Calculated properties

SevenNet-0 (machine-learned potential) run on monoclinic Co5Ir (space group #8) finished: lowest ω_opt(Γ) (< 0 if imaginary) = 98.37 cm-1
GGA-PBEsol run on monoclinic Sc3PTe (space group #11) finished: lowest ω_opt(Γ) (< 0 if imaginary) = 80.61 cm-1
PET-OMat-S (machine-learned potential) run on tetragonal Cu5YLa4 (space group #123) finished: lowest ω_opt(Γ) (< 0 if imaginary) = 30.78 cm-1
GGA-PBEsol run on rhombohedral Co3Mn (space group #166) (remark: doubtful) finished: lowest ω_opt(Γ) (< 0 if imaginary) = 148.3 cm-1
GGA-PBEsol run on tetragonal ordered Mg2.5Zn0.5Ga2 (space group #123) finished: lowest ω_opt(Γ) (< 0 if imaginary) = 47.43 cm-1
SevenNet-l3i5 (machine-learned potential) run on hexagonal GaTa4GeC2 (space group #187) finished: lowest ω_opt(Γ) (< 0 if imaginary) = 51.19 cm-1
MACE-MPA-0 (machine-learned potential) run on SnGe4Si (space group Cm) finished: lowest ω_opt(Γ) (< 0 if imaginary) = 73.07 cm-1
PET-MAD-S 1.6 (machine-learned potential) run on Ag8In2Sn (space group C2/m) finished: lowest ω_opt(Γ) (< 0 if imaginary) = 56.68 cm-1
GGA-PBEsol run on orthorhombic Cu2Au3Pd3 (space group #71) finished: lowest ω_opt(Γ) (< 0 if imaginary) = 81.51 cm-1
GGA-PBEsol run on tetragonal HgAg2GeTe4 (space group #121) finished: lowest ω_opt(Γ) (< 0 if imaginary) = 23.07 cm-1
PET-OMat-S (machine-learned potential) run on tetragonal Ni7As2Te (space group #139) finished: lowest ω_opt(Γ) (< 0 if imaginary) = 82.92 cm-1
GGA-PBEsol run on monoclinic GaNi2Sc4Ge4 (space group #12) finished: lowest ω_opt(Γ) (< 0 if imaginary) = 80.94 cm-1
EAM (force field) run on rhombohedral Ag4Au (space group #166) finished: lowest ω_opt(Γ) (< 0 if imaginary) = 35.98 cm-1
GGA-PBEsol run on tetragonal HgCu2SiS4 (space group #121) finished: lowest ω_opt(Γ) (< 0 if imaginary) = 44.35 cm-1
GGA-PBEsol run on tetragonal Au4Pd3Y (space group #139) finished: lowest ω_opt(Γ) (< 0 if imaginary) = 63.26 cm-1
PET-MAD-S 1.6 (machine-learned potential) run on rhombohedral AgRbF2 (space group #166) finished: lowest ω_opt(Γ) (< 0 if imaginary) = 75.08 cm-1